DFT results

We ran HSE06 ΔSCF on r2SCAN+rVV10 geometries on a Se atom (bonded to 2 C) of gaseous diethylselenium (SeEt2) (isolated molecule) (remark: its lab check passed, but lacked some of these elements) and found that its Se 3d5/2 binding energy shift relative to Se bonded to 2 H in gas-phase H2Se is -1.67 eV.